When CaSc2O4 (calcium scandate) (Fd-3m, no. 227) is calculated with PBEsol, the VRH Poisson's ratio is 0.342, the speed of sound (longitudinal, polycrystalline) is 7.761 km s⁻¹, the speed of sound (shear waves, polycrystal) is 3.803 km s⁻¹ and the θD from the mean sound velocity is 539.3 K.
When CsNdS2 (P63/mmc, no. 194) (at 1 GPa) is calculated with r2SCAN, the largest atomic spin magnetic moment is 3.006 μ_B.
When CsH2K4RbTe2 (I4/mmm, no. 139) is calculated with PBEsol, the bulk modulus B0 is 16 GPa.
We ran PBEsol on BaCaSe4Sr2 (Cmmm, no. 65) (-1.5% biaxial strain in the (010) plane) (remark: without LO-TO splitting) and found that its ω_max(Γ) is 210 cm-1.
When MoNb3Ru2 (Cmmm, no. 65) (+1.5% biaxial strain in the (001) plane, other dimensions held) is calculated with PBEsol, the density of states within about 0.2 eV of the Fermi energy is 0.793 states/eV per atom, the energy relative to the unstrained structure is 12.10 meV per atom and the mean biaxial stress (tension positive) is 7.907 GPa.
We ran rVV10 on Br6HfLi2 (P-31m, no. 162) and found that its bulk modulus B0 is 18 GPa.
When ScInN2 (Pmm2) is calculated with PET-OMat-S (machine-learned potential), the Hill-averaged shear modulus GH is 104.0 GPa, the E_Hill is 260.8 GPa, the VRH Poisson's ratio is 0.254, the speed of sound (longitudinal, polycrystalline) is 7.051 km s⁻¹, the speed of sound (shear waves, polycrystal) is 4.049 km s⁻¹ and the θD from the mean sound velocity is 580.2 K.
When SnGe3S4 (Pm) (on the lattice of SnGe3Se4) is calculated with r2SCAN+rVV10, the lowest zone-center optical phonon frequency (negative if imaginary) is 36.49 cm-1.